BaBe₂Sb₂ (#139) by DFT-PBEsol -> formation energy -0.34 eV/atom
Ta₃W₄Nb (#25) by r2SCAN+rVV10 (remark: doubtful: it includes the strain energy of another functional's geometry) -> formation energy 0.08 eV/atom
Ba2LuTaO6 (Fm-3m) by DFT-HSE06 -> formation energy -3.29 eV/atom
Cu2SnGeP4 (I-4) by DFT-HSE06 -> formation energy 0.01 eV/atom
Hf₂TiS₆ (#12) by rVV10 -> formation energy -1.60 eV/atom
BaHgPH (#129) by DFT-PBEsol -> formation energy -0.49 eV/atom
Mn₄STe₃ (#160) by PET-OMat-S (machine-learned potential) (remark: not the ground state) -> formation energy -0.15 eV/atom
LaInSeS (#6) by WC -> formation energy -1.41 eV/atom
YInSe₂ (#160) by RPA@r2SCAN -> formation energy -1.50 eV/atom
AlPt₂Zn₂Ga₂ (#166) by PET-MAD-S 1.6 (machine-learned potential) -> formation energy -0.47 eV/atom
BaRhZn₂ (#166) by r2SCAN+SOC -> formation energy -0.37 eV/atom
RbTaSI4 (C2) by DFT (LDA) -> formation energy -1.17 eV/atom